DFT results

At the vdW-DF3-opt2 level, the (101̄0) Mo₃V₃Si₂ surface in R32 (film thickness 9.7 Å) (remark: doubtful: it includes the strain energy of another functional's geometry) shows a surface energy σ of 3.13 J m-2. According to HSE06, a (100) slab of CaRbSb (roughly 11 angstroms thick) has an ionisation energy of 3.59 eV.